Simulation summary

## glassy germanium-silicon-tellurium-selenium (26 at.% Ge, 17 at.% Si, 22.2 at.% Te and 34.8 at.% Se)
r2SCAN+D3 results
remark: a learned potential made the glass
E_form: -0.132 eV/atom

## glassy Si-doped ZnO (24 cation % Si)
r2SCAN+rVV10 results
remark: a learned potential made the glass
ρ: 4.626 g/cc
Young's modulus: 85.6 GPa
avg. CN of cations: 4.19
average distance between bonded atoms: 1.905 Å
E_form: -2.01 eV/atom

## glassy (Bi₀.₅₇Al₀.₄₃)₂O₃
r2SCAN+rVV10 results
remark: a learned potential made the glass
ρ: 6.854 g/cc
Young's modulus: 69.8 GPa
avg. CN of cations: 4.88
average distance between bonded atoms: 2.109 Å
E_form: -2.12 eV/atom

## amorphous Si75Zr10Al9B6 oxide
DFT-r2SCAN results
remark: a learned potential made the glass
static relative permittivity: 4.64

## glassy Mg-Si-O (cation ratio Mg:Si = 50:50)
DFT-r2SCAN results
remark: a learned potential made the glass
static relative permittivity: 6.89

## glassy Si-Na-O (cation ratio Si:Na = 65:35)
DFT-r2SCAN results
remark: a learned potential made the glass
static relative permittivity: 5.62

## amorphous Zn64Ga31Si5 oxide
DFT-r2SCAN results
remark: a learned potential made the glass
static relative permittivity: 11.6

## amorphous Al54Ba25Si16Zr5 oxide
r2SCAN with HSE06's shift results
remark: a learned potential made the glass
calculated optical band gap (Tauc): 5.86 eV
index of refraction (n) for 633 nm light: 1.666

## glassy Ti-Nb-O (cation ratio Ti:Nb = 56:44)
r2SCAN with HSE06's shift results
remark: a learned potential made the glass
calculated optical band gap (Tauc): 4.11 eV
index of refraction (n) for 633 nm light: 2.304

## glassy La-Sr-O (cation ratio La:Sr = 64:36)
r2SCAN with HSE06's shift results
remark: a learned potential made the glass
calculated optical band gap (Tauc): 4.40 eV
index of refraction (n) for 633 nm light: 1.978

## glassy Ti-Hf-Y-O (cation ratio Ti:Hf:Y = 44:32:24)
r2SCAN with HSE06's shift results
remark: a learned potential made the glass
calculated optical band gap (Tauc): 4.31 eV
index of refraction (n) for 633 nm light: 2.193

## glassy ZTO (Sn:Zn = 78:22)
r2SCAN with HSE06's shift results
remark: a learned potential made the glass
index of refraction (n) for 633 nm light: 2.064